formula  symmetry  theory  remark  electron effective mass [m0]
Sc2In2GaN5  R-3m  GGA-PBEsol  -  0.45
Cd2MgSeTe2  P3m1  GGA-PBEsol  -  0.09
CdAlGaSe3Te  P1  BEEF-vdW  -  0.17
PdBa2H4  I4/mmm  vdW-DF-cx  -  0.58
Rb3BiF6  R3  r²SCAN  -  1.74
ordered SbScSe1.5S0.5Te  Cm  HSE06+D3(BJ)  -  0.51
GaPO2Se2  P1  r2SCAN+D3(BJ)-ATM  doubtful  0.46
ordered Na2CuP0.5Sb0.5  Amm2  DFT-LDA  -  0.25
CaBaGeS4  P21/m  r2SCAN+D3(BJ)-ATM  -  0.80
Sc3YO8  Cm  GGA-PBEsol  -  1.55
Ba2MgTe2I2  I4/mmm  GGA-PBEsol  -  0.36
ordered Ag2CdSiSe3.5S0.5  Pm  AM05  -  0.10
CsKSeS  P3m1  WC  -  0.42
Zn3PbO4  P-4m2  r²SCAN  -  0.23
Be2Zn2SeTe3  Cm  HSE  -  0.22
Zn3HgS2Se2  R3m  TASK  -  0.19
TiSiC2  P-4m2  r²SCAN  -  0.52
HfSnSi2O8  Cmmm  SCAN  -  0.41
InCa2IO6  R3  r²SCAN  doubtful  1.21
MgAsSe2Br  C2/m  GGA-PBEsol  -  0.28
WScN3  Ama2  r²SCAN  -  0.97
ThCaRb2Te4  P2/m  GGA-PBEsol  -  0.63
ordered Ba0.25Sr0.5Ca0.25Se0.25S0.75  Pm  optB88-vdW  doubtful  0.41
Al2AgLiSe4  I-4  GGA-PBEsol  -  0.18
ordered Rb0.5K0.5SbS2  C2  r²SCAN  -  0.54
chalcopyrite ZnSiN2  -  GGA-PBEsol  -  0.35
half-Heusler PbPtHf  -  OFR2  -  0.74
ordered Al0.5Ga0.5Se0.5S0.5  Pm  r2SCAN+D3(BJ)  -  0.48
CuYSe2  Pnma  r2SCAN+D3(BJ)-ATM  -  0.68
BaHSI  P63mc  WC  doubtful  0.75
TiLuNO2  I212121  r²SCAN  -  0.77
Pt2AsP3  P21  v2-sregTM  -  0.19